Task: estimate the DD-PBE0 on HSE06 geometries result for a Hg-on-Ge substitution (Hg<sub>Ge</sub>) in rutile germanium dioxide (space group P4<sub>2</sub>/mnm) (charge +1, spin 1/2, about D2h symmetry, nucleus: Hg with 6 O at 2.00 to 2.08 Å, part of the defect and with the most spin).
Answer: net spin on the atom (in its Voronoi cell) 0.235 electrons

Task: estimate the r2SCAN+rVV10 result for the band of the Si-O stretch of OH bonded to Si (mixed with the bend of OH bonded to Si; motion of the slab's own bonds; the lower in wavenumber of 2 such; one mode per cell) at the reacting site before the step Zr-O-H* + HfCl4 → Zr-O-HfCl3* + HCl (earlier: ZrCl4 binds at O-H and loses Cl as HCl, then H2O replaces the grafted group's Cl with OH, releasing HCl (three times)) on α-cristobalite SiO<sub>2</sub>(101) slab bearing 4.9 single silanols (≡Si-OH) per square nanometer of surface (cell area 1.6 nm²) (remark: such values missed their lab check in r2SCAN+rVV10).
Answer: harmonic wavenumber 892 cm-1